* amorphous SiO$_{2}$ with an areal OH density of 4.1 groups/nm², reaction O-H* + O-Mn(EtCp)* → (O)2Mn* + EtCpH (later ligand exchange; following O-H* + Mn(EtCp)2 → O-Mn(EtCp)* + EtCpH; the grafted Mn is bonded to one O and one OH of the surface), cell cross-section 1.45 nm² parallel to the surface: r²SCAN+rVV10 (remark: one patch of a glass that a learned potential made; the reference surface isn't in its lowest form) d(H–C) at the TS (bond formed) 1.36 Å, d(O–H) at the TS (bond cleaved) 1.28 Å, length of the shortest of 5 scissile Mn–C bonds in the TS geometry 2.25 Å, length of the longest of 5 scissile Mn–C bonds in the TS geometry 3.01 Å, lower bound on the imaginary vibrational wavenumber of the transition state 1056 1/cm